DFT results

W2GaC (R3m), +1.2% biaxial strain in the (0001) plane; r²SCAN; volume: 13.2 Å³ per atom
ordered Mg0.5Hg0.5MnTe2 (Pm); PET-OMat-S (machine-learned potential) (remark: not the ground state; without LO-TO splitting); highest zone-center phonon: 243 cm⁻¹
Pb4S2SeTe (R3m); LDA; calculated band gap: 0.25 eV
MnRuSn4 (I422); r²SCAN; volume: 20.0 Å³ per atom
Sc3SiTe2 (Immm); r²SCAN; lattice constant a: 4.044 Å; lattice constant b: 5.716 Å; lattice constant c: 12.43 Å; density: 4.835 g/cm³; mean distance to the nearest neighbour: 2.778 Å
ordered SnTe0.5S1.5 (R-3m); r²SCAN+SOC; volume: 26.3 Å³ per atom
ordered TiMoS2.5Te1.5 (P3m1), uniaxial strain ∥ [1-100]: +2.25%; HSE06+D3(BJ); calculated band gap: 0.00 eV
BaCd2S3 (Immm), fixed BaSr2S3 cell; HSE; lowest optical phonon at the zone centre (negative if imaginary): -160.6 cm⁻¹
Co3CuNiTa (R3m); r²SCAN+rVV10; density of states within about 0.4 eV of the Fermi level: 0.829 states/eV per atom; spin polarisation near the Fermi level: -43.32 %; largest spin moment on one atom: 1.617 μB; energy of mixing from TaNiCu4 and TaNiCo4 in the F-43m structure: 29.36 meV/atom
B3N4Sb (P-4m2); HSE; density of states within about 0.2 eV of the Fermi level: 0.112 states/eV per atom
NiPd2Ti (F222); GGA-PBEsol (remark: doubtful: it relaxed to a cell whose proportions differ from the given one's by over 8%); density of states within about 0.4 eV of the Fermi level: 0.784 states/eV per atom; highest zone-centre vibration of the computed cell: 232.7 cm⁻¹; energy of mixing from TiPd3 and TiNi3 in the I4/mmm structure: 32.53 meV/atom
Ag2As3CuSr3 (R32), P = 6 GPa; r²SCAN; calculated band gap: 0.00 eV
ordered HfTeSe2.5S1.5 (P1); SCAN (remark: doubtful: it includes the strain energy of another functional's geometry); formation energy: -0.80 eV per atom
HfTi4NbN6 (P4/mmm); PET-OMAD-S (machine-learned potential); shear modulus (Hill average): 146.3 GPa; Young's modulus (Hill average): 368.5 GPa; elastic constant C11: 446.4 GPa; elastic constant C12: 219.7 GPa; elastic constant C13: 102.8 GPa; elastic constant C33: 550.2 GPa
C4HfNbTa2 (Pmmm); GGA-PBEsol; density: 12.59 g/cm³; mean distance to the nearest neighbour: 2.229 Å; lattice constant a: 3.168 Å; lattice constant b: 4.471 Å; lattice constant c: 6.343 Å; mean distance from the Hf site to its 6 nearest neighbours: 2.248 Å
MgSe4SiTl2 (I-42m), under biaxial strain of -1% in the (001) plane; PET-OMAD-S (machine-learned potential); volume: 25.3 Å³ per atom